According to DFT-HSE06, wurtzite-structure Al0.75Sc0.25N containing 4.17 at.% magnesium and 4.17 at.% silicon relative to total cations (zero stress, one Al32Sc12Si2Mg2N48 special quasirandom structure (SQS)) (remark: the same calculation in r2SCAN+rVV10 missed its lab check) has an ε∞ perpendicular to c of 4.60 and an ε∞ (E ∥ c) of 4.80.
According to DFT-PBEsol, wurtzite ZnO containing 58.3 at.% magnesium relative to total cations (zero stress, one Mg28Zn20O48 special quasirandom structure (SQS)) (remark: the same calculation in r2SCAN+rVV10 missed its lab check) has an ε∞ perpendicular to c of 3.61 and an ε∞ (E ∥ c) of 3.70.
At the DFT-HSE06 level, wurtzite-structure Al0.75Sc0.25N containing 8.33 at.% magnesium and 8.33 at.% hafnium relative to total cations (zero stress, one Al28Sc12Hf4Mg4N48 special quasirandom structure (SQS)) (remark: the same calculation in r2SCAN+rVV10 missed its lab check) shows an ε∞ perpendicular to c of 4.79 and an ε∞ (E ∥ c) of 5.06.
According to DFT-r2SCAN, wurtzite AlN containing 33.3 at.% lanthanum relative to total cations ((0001)-oriented film at -1% biaxial strain, single Al32La16N48 special quasirandom structure) (remark: the same calculation in r2SCAN+rVV10 missed its lab check) has an ε∞ perpendicular to c of 5.98 and an ε∞ (E ∥ c) of 5.99.
According to r2SCAN+rVV10, wurtzite-structure GaN containing 12.5 at.% lithium and 25 at.% hafnium relative to total cations (zero stress, one Ga30Hf12Li6N48 special quasirandom structure (SQS)) (remark: this method missed its lab check) has an ε∞ perpendicular to c of 5.75 and an ε∞ (E ∥ c) of 6.06.
According to DFT (LDA), wurtzite-structure GaN containing 12.5 at.% zinc and 4.17 at.% molybdenum relative to total cations (zero stress, one Ga40Zn6Mo2N48 special quasirandom structure (SQS)) (remark: the same calculation in r2SCAN+rVV10 missed its lab check; the gap is narrow, which makes responses unsure) has an ε∞ perpendicular to c of 6.73 and an ε∞ (E ∥ c) of 7.12.
According to DFT-r2SCAN, wurtzite AlN containing 4.17 at.% lutetium relative to total cations (zero stress, one Al46Lu2N48 special quasirandom structure (SQS)) (remark: the same calculation in r2SCAN+rVV10 missed its lab check) has an ε∞ perpendicular to c of 4.29 and an ε∞ (E ∥ c) of 4.47.
According to DFT-r2SCAN, w-GaN:(Be,O) with Be substituting 4.17% of cations and O substituting 4.17% of anions (zero stress, one Ga46Be2N46O2 special quasirandom structure (SQS)) (remark: the same calculation in r2SCAN+rVV10 missed its lab check) has an ε∞ perpendicular to c of 5.27 and an ε∞ (E ∥ c) of 5.41.
According to r2SCAN+rVV10, wurtzite AlN with Lu on 25% of the cation sites (stress-free, one quasi-random Al36Lu12N48 cell) (remark: this method missed its lab check) has an ε∞ perpendicular to c of 4.83 and an ε∞ (E ∥ c) of 5.00.
At the DFT (LDA) level, wurtzite-structure AlN containing 8.33 at.% magnesium and 8.33 at.% titanium relative to total cations ((0001)-oriented film at +1% biaxial strain, single Al40Mg4Ti4N48 special quasirandom structure) (remark: the same calculation in r2SCAN+rVV10 missed its lab check) shows an ε∞ perpendicular to c of 4.94 and an ε∞ (E ∥ c) of 5.31.
At the DFT (LDA) level, wurtzite GaN containing 4.17 at.% scandium relative to total cations (zero stress, one Ga46Sc2N48 special quasirandom structure (SQS)) (remark: the same calculation in r2SCAN+rVV10 missed its lab check) shows an ε∞ perpendicular to c of 5.72 and an ε∞ (E ∥ c) of 5.89.
At the DFT-r2SCAN level, wurtzite GaN containing 8.33 at.% lutetium relative to total cations (zero stress, one Ga44Lu4N48 special quasirandom structure (SQS)) (remark: the same calculation in r2SCAN+rVV10 missed its lab check) shows an ε∞ perpendicular to c of 5.51 and an ε∞ (E ∥ c) of 5.68.
At the r2SCAN+rVV10 level, wurtzite-structure AlN containing 16.7 at.% zinc and 16.7 at.% zirconium relative to total cations ((0001)-oriented film at +3% biaxial strain, single Al32Zn8Zr8N48 special quasirandom structure) (remark: this method missed its lab check) shows an ε∞ perpendicular to c of 5.30 and an ε∞ (E ∥ c) of 5.49.
According to DFT-HSE06, B4 Zn0.67Mg0.33O with 2.08% Se occupancy of the anion site (zero stress, one Zn32Mg16O47Se special quasirandom structure (SQS)) (remark: the same calculation in r2SCAN+rVV10 missed its lab check) has an ε∞ perpendicular to c of 3.41 and an ε∞ (E ∥ c) of 3.47.
According to DFT-r2SCAN, wurtzite GaN with Ca on 12.5% of the cation sites and Zr on 12.5% of the cation sites (stress-free, one quasi-random Ga36Ca6Zr6N48 cell) (remark: the same calculation in r2SCAN+rVV10 missed its lab check) has an ε∞ perpendicular to c of 5.83 and an ε∞ (E ∥ c) of 5.98.
At the DFT-HSE06 level, wurtzite-structure AlN containing 4.17 at.% indium and 4.17 at.% yttrium relative to total cations (zero stress, one Al44In2Y2N48 special quasirandom structure (SQS)) (remark: the same calculation in r2SCAN+rVV10 missed its lab check) shows an ε∞ perpendicular to c of 4.33 and an ε∞ (E ∥ c) of 4.49.
At the r2SCAN+rVV10 level, w-Al0.67Sc0.33N:(Ca,O) with Ca substituting 4.17% of cations and O substituting 4.17% of anions (zero stress, one Al30Sc16Ca2N46O2 special quasirandom structure (SQS)) (remark: this method missed its lab check) shows an ε∞ perpendicular to c of 4.98 and an ε∞ (E ∥ c) of 5.19.
According to DFT (LDA), wurtzite GaN containing 50 at.% scandium relative to total cations ((0001)-oriented film at +3% biaxial strain, single Ga24Sc24N48 special quasirandom structure) (remark: the same calculation in r2SCAN+rVV10 missed its lab check) has an ε∞ perpendicular to c of 6.63 and an ε∞ (E ∥ c) of 7.10.
At the DFT-PBEsol level, wurtzite Ga0.75Sc0.25N containing 2.08 at.% indium relative to total cations (zero stress, one Ga35Sc12InN48 special quasirandom structure (SQS)) (remark: the same calculation in r2SCAN+rVV10 missed its lab check) shows an ε∞ perpendicular to c of 6.19 and an ε∞ (E ∥ c) of 6.38.
According to DFT-HSE06, wurtzite ZnO containing 4.17 at.% calcium relative to total cations (zero stress, one Zn46Ca2O48 special quasirandom structure (SQS)) (remark: the same calculation in r2SCAN+rVV10 missed its lab check) has an ε∞ perpendicular to c of 3.69 and an ε∞ (E ∥ c) of 3.74.
According to DFT-PBEsol, wurtzite GaN with Dy on 25% of the cation sites (stress-free, one quasi-random Ga36Dy12N48 cell) (remark: the same calculation in r2SCAN+rVV10 missed its lab check) has an ε∞ perpendicular to c of 6.49 and an ε∞ (E ∥ c) of 6.60.
At the DFT-r2SCAN level, wurtzite Al0.75Sc0.25N containing 16.7 at.% yttrium relative to total cations ((0001)-oriented film at 0% biaxial strain, single Al28Sc12Y8N48 special quasirandom structure) (remark: the same calculation in r2SCAN+rVV10 missed its lab check) shows an ε∞ perpendicular to c of 5.21 and an ε∞ (E ∥ c) of 5.40.
At the DFT-PBEsol level, wurtzite AlN with Mg on 16.7% of the cation sites and Sn on 16.7% of the cation sites (stress-free, one quasi-random Al32Mg8Sn8N48 cell) (remark: the same calculation in r2SCAN+rVV10 missed its lab check) shows an ε∞ perpendicular to c of 5.18 and an ε∞ (E ∥ c) of 5.46.
According to r2SCAN+rVV10, wurtzite-structure AlN containing 4.17 at.% beryllium and 4.17 at.% hafnium relative to total cations (zero stress, one Al44Be2Hf2N48 special quasirandom structure (SQS)) (remark: this method missed its lab check) has an ε∞ perpendicular to c of 4.34 and an ε∞ (E ∥ c) of 4.56.
At the DFT-PBEsol level, wurtzite-structure AlN containing 8.33 at.% zinc and 8.33 at.% zirconium relative to total cations ((0001)-oriented film at 0% biaxial strain, single Al40Zn4Zr4N48 special quasirandom structure) (remark: the same calculation in r2SCAN+rVV10 missed its lab check) shows an ε∞ perpendicular to c of 5.12 and an ε∞ (E ∥ c) of 5.46.
According to DFT-r2SCAN, wurtzite AlN with Ga on 12.5% of the cation sites and Lu on 12.5% of the cation sites (stress-free, one quasi-random Al36Ga6Lu6N48 cell) (remark: the same calculation in r2SCAN+rVV10 missed its lab check) has an ε∞ perpendicular to c of 4.66 and an ε∞ (E ∥ c) of 4.83.
At the r2SCAN+rVV10 level, wurtzite ZnO containing 33.3 at.% strontium relative to total cations (zero stress, one Zn32Sr16O48 special quasirandom structure (SQS)) (remark: this method missed its lab check) shows an ε∞ perpendicular to c of 3.97 and an ε∞ (E ∥ c) of 3.96.
At the DFT-PBEsol level, wurtzite-structure AlN containing 4.17 at.% indium and 4.17 at.% lanthanum relative to total cations (zero stress, one Al44In2La2N48 special quasirandom structure (SQS)) (remark: the same calculation in r2SCAN+rVV10 missed its lab check) shows an ε∞ perpendicular to c of 4.94 and an ε∞ (E ∥ c) of 5.12.
According to r2SCAN+rVV10, wurtzite AlN containing 8.33 at.% lanthanum relative to total cations ((0001)-oriented film at -2% biaxial strain, single Al44La4N48 special quasirandom structure) (remark: this method missed its lab check) has an ε∞ perpendicular to c of 4.65 and an ε∞ (E ∥ c) of 4.85.
According to DFT-r2SCAN, wurtzite AlN containing 45.8 at.% scandium relative to total cations (zero stress, one Al26Sc22N48 special quasirandom structure (SQS)) (remark: the same calculation in r2SCAN+rVV10 missed its lab check) has an ε∞ perpendicular to c of 5.22 and an ε∞ (E ∥ c) of 5.50.
According to r2SCAN+rVV10, wurtzite-structure AlN containing 12.5 at.% beryllium and 12.5 at.% zirconium relative to total cations (zero stress, one Al36Be6Zr6N48 special quasirandom structure (SQS)) (remark: this method missed its lab check) has an ε∞ perpendicular to c of 4.84 and an ε∞ (E ∥ c) of 5.05.
According to DFT-r2SCAN, wurtzite-structure ZnO containing 16.7 at.% sodium and 16.7 at.% gallium relative to total cations (zero stress, one Zn32Na8Ga8O48 special quasirandom structure (SQS)) (remark: the same calculation in r2SCAN+rVV10 missed its lab check) has an ε∞ perpendicular to c of 4.03 and an ε∞ (E ∥ c) of 4.11.